## clean (110) facet of W, reaction Hf(MeCp)2Me(OMe) → C14H19HfO* + H* (by C-H scission; Hf(MeCp)2Me(OMe) = methoxo(methyl)bis(methylcyclopentadienyl)hafnium) at a full inhibitor layer of bis(dimethylamino)dimethylsilane (bound by SiMe2(NMe2)2 → SiC4H12N* + C2H6N*; 1.3 per nm²), 1.48 nm² of surface per supercell
r2SCAN+rVV10 results
remark: the inhibitors move aside, over an unknown barrier
transition-state C–H distance (reacting atoms): 1.61 Å
transition-state H–W distance (reacting atoms): 2.26 Å
transition-state C–W distance (reacting atoms): 2.61 Å

## clean (111) facet of Cu, reaction Hf(NMe2)4 → C8H23HfN4* + H* (by C-H scission; Hf(NMe2)4 = tetrakis(dimethylamido)hafnium) at a full inhibitor layer of butyl(dimethylamino)dimethylsilane (bound by SiMe2(nBu)(NMe2) → SiC8H20N* + ½ H2; 1.3 per nm²), less one molecule per cell,, 1.48 nm² of surface per supercell
r2SCAN+rVV10 results
transition-state C–H distance (reacting atoms): 1.88 Å
transition-state H–Cu distance (reacting atoms): 1.73 Å
transition-state C–Cu distance (reacting atoms): 3.07 Å

## clean (0001) facet of Ru, reaction Ru(EtCp)2 → C14H17Ru* + H* (by C-H scission; Ru(EtCp)2 = bis(ethylcyclopentadienyl)ruthenium) at a full inhibitor layer of diethyl sulfide (bound by Et2S → C2H5S* + C2H5*; 2.5 per nm²), less one molecule per cell,, 1.57 nm² of surface per supercell
r2SCAN+rVV10 results
remark: an unconfirmed saddle; the inhibitors move aside, over an unknown barrier
transition-state C–H distance (reacting atoms): 1.45 Å
transition-state H–Ru distance (reacting atoms): 1.74 Å
transition-state C–Ru distance (reacting atoms): 2.13 Å

## bare Pt(111), reaction Hf(NMe2)4 → C8H23HfN4* + H* (by C-H scission; Hf(NMe2)4 = tetrakis(dimethylamido)hafnium) at a full inhibitor layer of acetylacetone (enol) (bound by Hacac → C5H7O2* + ½ H2; 2.4 per nm²), less one molecule per cell,, 1.67 nm² cell
r2SCAN+rVV10 results
transition-state C–H distance (reacting atoms): 1.73 Å
transition-state H–Pt distance (reacting atoms): 3.13 Å
transition-state C–Pt distance (reacting atoms): 3.17 Å

## bare Mo(110), reaction Ru(tmm)(CO)3 → C7H5O3Ru* + H* (by C-H scission; Ru(tmm)(CO)3 = tricarbonyl(trimethylenemethane)ruthenium) at a full inhibitor layer of trimethoxy(propyl)silane (bound by Si(nPr)(OMe)3 → SiC5H13O2* + CH2O* + ½ H2; 2.0 per nm²), 1.54 nm² cell
r2SCAN+rVV10 results
remark: an unconfirmed saddle
transition-state C–H distance (reacting atoms): 1.56 Å
transition-state H–Mo distance (reacting atoms): 1.73 Å
transition-state C–Mo distance (reacting atoms): 2.23 Å

## clean (0001) facet of Co, reaction Ru(EtCp)2 → C14H17Ru* + H* (by C-H scission; Ru(EtCp)2 = bis(ethylcyclopentadienyl)ruthenium) at a full inhibitor layer of acetic acid (bound by AcOH → C2H3O2* + ½ H2; 6.8 per nm²), less one molecule per cell,, 1.47 nm² of surface per supercell
r2SCAN+rVV10 results
transition-state C–H distance (reacting atoms): 1.71 Å
transition-state H–Co distance (reacting atoms): 1.83 Å
transition-state C–Co distance (reacting atoms): 2.21 Å